Compound	Case	Method	Remark	Result
bare tetragonal SrTiO3(001), SrO-ended	ordered monolayer of the carboxylic acid C11H5F17O2 (R-COOH → RCOO* + H*, R = 1H,1H,2H,2H-perfluorodecyl, H* on a surface anion)	BEEF-vdW on rev-vdW-DF2 geometries	this kind of calculation missed its lab check	energetically most favorable coverage on a per-molecule basis (out of 1.65, 2.2 and 3.3) 1.65 molecules/nm²
adsorbate-free wurtzite-structure ZnO(10-10)	ordered monolayer of the carboxylic acid C12H24O2 (R-COOH → RCOO* + H*, R = undecyl, H* on a surface anion)	rev-vdW-DF2	this kind of calculation missed its lab check	energetically most favorable coverage on a per-molecule basis (out of 2.98, 3.98 and 4.47) 2.98 molecules/nm²
pristine m-ZrO₂(001)	ordered monolayer of the carboxylic acid C5H10O2 (R-COOH → RCOO* + H*, R = butyl, H* on a surface anion)	BEEF-vdW on rev-vdW-DF2 geometries	this kind of calculation missed its lab check; at one density or more, includes a rearrangement of the surface	grafting density σ with the lower energy per molecule (tested at 2.48 and 3.73) 2.48 molecules/nm²